With r²SCAN+rVV10, we obtain for C24H18Cu2I2N4O3 (C2) a Cu-site Vzz of -5.51 ×10²¹ V/m², a (Vxx − Vyy)/Vzz at the Cu site of 0.38, a modulus of the copper nuclear quadrupole coupling e²Qq/h of 29.3 MHz, a highest NQR transition frequency for Cu of 15.0 MHz, an I-site Vzz of -26.3 ×10²¹ V/m² and a (Vxx − Vyy)/Vzz at the I site of 0.70.
Calculations on sodium bismuth fluoride (P4/mmm) with r²SCAN shifted to the HSE06 gap with spin–orbit coupling yield a direct absorption edge (α = 1 μm⁻¹) of 5.92 eV, a calculated energy difference ΔE (absorption onset minus band gap) of 1.41 eV, a direct absorption edge (α = 10 μm⁻¹) of 5.97 eV, a 589 nm absorption coefficient due to k-conserving transitions of 0.00 per μm and a theoretical maximum power conversion efficiency of a 0.5 μm thick solar cell from direct absorption of 0.0 %.
With r²SCAN, we obtain for CdHf (P4/nmm) a dNN(Cd–Cd) of 3.06 Å and a dNN(Hf–Hf) of 3.06 Å.
With r²SCAN, we obtain for NiCoTi4As2 (Pm) a mean Bader charge on titanium atoms of 1.37 e, a mean Bader charge on cobalt atoms of -1.31 e, a mean Bader charge on nickel atoms of -1.28 e and a mean Bader charge on arsenic atoms of -1.45 e.
Calculations on Mg2MnPd8 (C2/m) with r²SCAN yield a Mn 3d electron count per atom (filled states) of 5.4, a barycentre of the filled part of the Mn 3d band referenced to the Fermi energy of -3.01 eV, a Pd 4d electron count per atom (filled states) of 9.5 and a barycentre of the filled part of the Pd 4d band referenced to the Fermi energy of -2.53 eV.
With r²SCAN, we obtain for KNa2TaO4 (I-42m) an in-plane (ab) hole effective mass of 8.5 mₑ and a hole eff. mass (c direction) of 5.5 mₑ.
With r²SCAN, we obtain for Al3Pd3Mg (R-3m) a plasma frequency of 7.22 eV, a Fermi-surface rms average of vF of 9.10 ×10⁵ m/s, a product of electrical resistivity ρ and carrier mean free path λ of 9.00 ×10⁻¹⁶ Ω m², a lowest plasma frequency ωp of 7.22 eV, a largest intraband plasma frequency of 7.23 eV and a ρ × λ (best axis) of 8.73 ×10⁻¹⁶ Ω m².
With r²SCAN, we obtain for Rh5Si3 (Pbam) a heat of formation of -0.78 eV per atom.